{"compound": "NH2/NH-terminated β-Si3N4(0001) (6.0 NH2 nm⁻², 6.0 NH nm⁻²)", "system": "gain peak (mostly the N-H stretch of hydrogen-bonded NH bonded to Hf and Si) in the infrared difference spectrum (after less before, reacting groups only, field normal to the surface, 20 cm-1 line width) of the step N-H* + HfCp(NMe2)3 → N-Hf(C5H5)(NMe2)2* + HNMe2, 1.5 nm² cell", "method": "r2SCAN+rVV10", "remark": "such values missed their lab check in r2SCAN+rVV10; the product may have lower forms", "harmonic wavenumber [cm-1]": 3339}
{"compound": "gaseous MoFCl", "system": "name: chlorofluoromolybdenum", "method": "B2GP-PLYP-D3(BJ)//ωB97X-D3(BJ)", "remark": "not checked against measurements", "vertical ionization energy [eV]": 8.93, "adiabatic ionization energy [eV]": 8.67, "vertical electron affinity [eV]": 1.12, "adiabatic electron affinity [eV]": 1.89, "anion vertical detachment energy [eV]": 2.37}
{"compound": "gas-phase reaction Al(CH3CH(CH2)CH3)2(CH2CHCH2) → Al(CH3CH(CH2)CH3)2 + CH2CHCH2", "method": "r2SCAN-D4//PBE0-D3(BJ)", "remark": "not checked against measurements", "reaction enthalpy at 298 K [kJ/mol]": 266.2}
{"compound": "the aqueous cleavage of the Si-O bond of Si(OH)2-O in the ring Si(OH)2O(Si(OH)2O)2 (a cluster model of strained SiO2) by H3PO4", "system": "3 further explicit waters, etchant at 1 mol/L, associative path", "method": "ωB97M-V/SMD//B3LYP-D4", "remark": "this method missed its lab check", "gas-phase electronic part of the Gibbs energy barrier at 25 °C [kJ/mol]": -118.9, "continuum solvation part of the Gibbs energy barrier at 25 °C [kJ/mol]": 116.6, "zero-point part of the Gibbs energy barrier at 25 °C [kJ/mol]": 7.5, "thermal enthalpy part of the Gibbs energy barrier at 25 °C [kJ/mol]": -10.0, "entropic (-TΔS) part of the Gibbs energy barrier at 25 °C [kJ/mol]": 80.2}
{"compound": "a-In–Ga–Zn–O with cation ratio In:Ga:Zn = 1:3:2", "system": "O atom (of a hydroxyl; neighbours Ga at 1.89 Å (which has 5 O), Ga at 1.94 Å (5 O); H at 0.987 Å; 0.99 Å from the defect) at an O vacancy holding two H (charge +2; as one H on metal and a hydroxyl; the missing O was bonded to 1 Ga and 3 Zn; nearest metals Ga at 1.7 Å, Zn at 2.1 Å, Zn at 2.2 Å, Zn at 2.7 Å and Ga at 3.0 Å)", "method": "LAK ΔSCF on r2SCAN geometries", "remark": "a learned potential made the glass; includes a lasting rearrangement of the glass; without the cell's charged background, about 0.2 eV higher per unit of positive charge", "core-level O 1s binding-energy shift (relative to its element's mean in the defect-free film) [eV]": 1.21}
{"compound": "amorphous TiO2 surface bearing 4.1 OH groups per nm²", "system": "HfCl4 adsorbed on a full inhibitor layer of pyridine (bound by pyridine + H* → C5H6N*; 1.4 per nm²), less one molecule per cell,, 1.46 nm² cell, gas at 10 Pa", "method": "transition-state theory on rev-vdW-DF2//r2SCAN+rVV10", "remark": "not checked against measurements; one patch of a glass that a learned potential made; with estimated vibrations", "log10 of the equilibrium fractional coverage by the intact molecule, ignoring reactions (250 °C)": 0.0}
{"compound": "S substituting for Si at the coincidence interface of B20 CoSi(001) with Ru(0001)", "system": "substituting on the most compressed Si site, one solute atom per 0.96 nm², matched at 5:15 surface cells, rotated by 11.6°, Ru strained by 2.5% and -1.4%", "method": "r2SCAN meta-GGA", "remark": "not checked against measurements; an idealized interface, with no sites tried inside the Ru; the host has moments that may be an artifact; the interface was relaxed in a higher electronic state", "segregation energy from a substitutional site in bulk CoSi (negative if bound) [eV]": -0.31}
{"compound": "gas-phase dissociation Ir(CNMe)⁺ → Ir + CNMe⁺", "system": "CNMe: methyl isocyanide", "method": "ωB97M-V//ωB97X-D3(BJ)", "remark": "not checked against measurements", "dissociation energy at 0 K [eV]": 6.81}
{"compound": "gas-phase electron-impact dissociative ionization SiOF(OH) + e⁻ → F⁺ + SiO(OH) + 2e⁻", "method": "PBE0-D3(BJ)//ωB97X-D3(BJ)", "remark": "not checked against measurements", "thermochemical threshold energy at 0 K [eV]": 23.52}
{"compound": "AlB2-type tantalum diboride", "space_group": "P6/mmm", "method": "DFT (PBEsol)", "remark": "not checked against measurements", "product ρλ of resistivity and mean free path (constant mean free path, along a) [×10⁻¹⁶ Ω m²]": 5.83, "product ρλ of resistivity and mean free path (constant mean free path, along c) [×10⁻¹⁶ Ω m²]": 5.58, "product ρλ of resistivity and mean free path (constant mean free path, averaged over directions) [×10⁻¹⁶ Ω m²]": 5.74}
{"compound": "monoclinic hafnium oxide", "space_group": "P2_1/c", "system": "nitrogen–nitrogen complex (N_O–N_O), charge +2, spin 1, on the O site with 3 Hf at a mean 2.08 Å and the O site with 3 Hf at a mean 2.08 Å, about C1 symmetry, nucleus: Hf with 6 O at 2.03 to 2.27 Å and 1 N at 2.33 Å, 3.11 Å from the atom with the most spin, mean of 2 alike", "method": "PBEsol on HSE06 geometries", "net spin on the atom (in its Voronoi cell) [electrons]": 0.045}
{"compound": "cubic RhAl (rhodium aluminide)", "space_group": "Pm-3m", "system": "freestanding 0.63-nm-thick (110)-oriented thin film, 3 atomic layers, with 8 F atoms/nm² adsorbed in an ordered layer on the top face", "method": "r2SCAN meta-GGA", "relaxed interlayer spacing (layers 1 and 2 from the top) [Å]": 2.085, "relaxed interlayer spacing (layers 2 and 3 from the top) [Å]": 2.066}
{"compound": "wurtzite ZnO with Sr on 4.17% of the cation sites", "system": "stress-free, one quasi-random Zn46Sr2O48 cell", "method": "DFT-LDA", "remark": "not checked against measurements", "electromechanical coupling kt² [%]": 8.4}
{"compound": "Ir(111)-(2×2) with 0.25 ML of O in fcc sites", "system": "C atom (in C2H5O; bonded to 3 H and C) of reacted Si(OEt)4 (split into C6H15O3Si (on Ir and O) and C2H5O (on Ir)), coverage 0.98 per nm²", "method": "r2SCAN ΔSCF on r2SCAN+rVV10 geometries", "remark": "its lab check passed, but had no case like this; other products may be lower", "core-level C 1s binding energy (from the Fermi level, calibrated to one measured line) [eV]": 283.56}
{"compound": "adsorbate-free monoclinic WO3(001) surface", "system": "ordered monolayer of the thiol C12H10S (R-SH → RS* + H*, R = biphenyl-4-yl, H* on a surface anion)", "method": "BEEF-vdW on rev-vdW-DF2 geometries", "remark": "this kind of calculation missed its lab check; at one density or more, protons moved, so the layer isn't quite the equation's product", "packing density with the lowest energy per molecule (out of 1.84 and 3.69) [molecules/nm²]": 3.69}
{"compound": "bare TiN(100)", "system": "H2 adsorbed on a full inhibitor layer of bis(dimethylamino)dimethylsilane (bound by SiMe2(NMe2)2 → SiC4H12N* + C2H6N*; 1.1 per nm²), 1.78 nm² cell", "method": "RPBE//r2SCAN+rVV10", "remark": "r2SCAN+rVV10 missed its lab check on layers' densities and losses", "molecular adsorption energy (negative if bound) [eV]": 0.33}
{"compound": "bulk Ge (Fd-3m) containing Bi_Ge defects at a site fraction of 0.781% (3.4×10²⁰ cm⁻³)", "system": "periodic array of neutral dopants, at the undoped r2SCAN lattice, no spin-orbit coupling, conduction band edge taken at L", "method": "HSE06 on r2SCAN geometries", "remark": "not checked against measurements; the sampled k-points may miss some valleys", "Fermi level above the conduction band edge [eV]": 0.285}
{"compound": "a-In–Ga–Zn–O with cation ratio In:Ga:Zn = 1:1:2", "system": "O atom (neighbours Zn at 1.94 Å (which has 4 O), Zn at 2.10 Å (5 O), In at 2.18 Å (5 O), In at 2.30 Å (6 O)), defect-free, quenched sample 3", "method": "r2SCAN meta-GGA", "remark": "not checked against measurements; a learned potential made the glass", "initial-state O 1s binding-energy shift (relative to its element's mean in the defect-free film) [eV]": 0.07}
{"compound": "gas-phase dissociative electron attachment e⁻ + TaCl4(NHtBu) → TaCl4 + NHtBu⁻", "method": "B2GP-PLYP-D3(BJ)//ωB97X-D3(BJ)", "remark": "not checked against measurements", "thermochemical threshold energy at 0 K [eV]": 2.94}
{"compound": "reaction Al(acac)(CH3)* → Al(CH3)* + acac* on Ni(111)", "system": "acac: acetylacetonate", "method": "harmonic transition-state theory on r2SCAN+rVV10//rev-vdW-DF2", "remark": "the same calculation in rev-vdW-DF2 missed its lab check on barriers", "log10 of the forward rate constant in s⁻¹ (200 °C)": 3.5, "log10 of the forward rate constant in s⁻¹ (300 °C)": 5.2, "log10 of the forward rate constant in s⁻¹ (400 °C)": 6.4, "log10 of the backward rate constant in s⁻¹ (300 °C, per site at unit coverages)": 11.6}
{"compound": "4H-silicon carbide", "system": "manganese substituting for silicon (Mn_Si), 4H polytype, charge -2, spin 5/2, on the hexagonal site of Si, about C3v symmetry, nucleus: Mn with 4 C at 2.06 to 2.07 Å, part of the defect and with the most spin", "method": "DD-PBE0 on HSE06 geometries", "remark": "transition-metal guests' couplings missed their lab check; the orbital term is left out, and may be large", "isotropic ⁵⁵Mn hyperfine coupling a [MHz]": -70.4, "axial ⁵⁵Mn hyperfine coupling b (A∥ = a + 2b) [MHz]": -0.37}
{"compound": "bare Mo(110) slab", "system": "reaction [C4H4N]* + MoO2Cl2 → Cl* + [C4H4N]MoO2Cl* at a full inhibitor layer of pyrrole (bound by pyrrole → C4H4N* + ½ H2; 4.6 per nm²), 1.54 nm² cell", "method": "r2SCAN+rVV10", "remark": "not checked against measurements; from a constrained structure, not a true saddle; the adsorbed precursor is ionized, so this holds only at about one per cell", "activation barrier (from the adsorbed state) [eV]": 0.80}
{"compound": "Al–N(CH3)2 bond cleavage, Al(N(CH3)2)* → Al* + N(CH3)2*, on Al/Ir-terminated IrAl (110)", "method": "harmonic transition-state theory on rev-vdW-DF2", "remark": "this method missed its lab check on barriers", "log10 of the forward rate constant in s⁻¹ (200 °C)": -2.2, "log10 of the forward rate constant in s⁻¹ (300 °C)": 0.2, "log10 of the forward rate constant in s⁻¹ (400 °C)": 1.8, "log10 of the backward rate constant in s⁻¹ (300 °C, per site at unit coverages)": 9.1}
{"compound": "Si(100)-(2×1):H,OH with one of each on every dimer and all OH along the same edge of the row", "system": "C atom (in C6H16HfN2; bonded to 3 H and N; one of 2 alike) of the adsorbed product of the step O-H* + O-Hf(NEtMe)3* → (O)2Hf(NEtMe)2* + HNEtMe (earlier: Hf(NEtMe)4 binds at O-H and loses NEtMe as HNEtMe), coverage 0.85 per nm²", "method": "r2SCAN+rVV10", "remark": "the product may have lower forms", "shortest bond length C-H [Å]": 1.09, "longest bond length C-H [Å]": 1.10, "bond length C-N [Å]": 1.45, "height above the adsorbate-free surface's top heavy atom [Å]": 4.1}